Crystal & Space group & Case & Method & Remark & Fermi contact hyperfine parameter a of ¹¹⁵In [MHz] & Anisotropic ¹¹⁵In hyperfine interaction constant b (A∥ = a + 2b) [MHz] \\
\hline
bixbyite In$_{2}$O$_{3}$ & Ia$\bar{3}$, no. 206 & C$_{\mathrm{O}}$–Ti$_{\mathrm{In}}$ pair, charge +2, spin 1/2, on the In site with 6 O at a mean 2.19 Å, about C1 symmetry, nucleus: In with 5 O at 2.16 to 2.20 Å and 1 C at 2.40 Å, 2.4 Å from the atom with the most spin & PBEsol on HSE06 geometries & the isotropic part lacks core polarization & 389 & 22.5 \\